Simulation summary

According to HSEsol, monoclinic NbWS₂Te₂ (No. 8) has a calculated band-gap energy of 0.00 eV.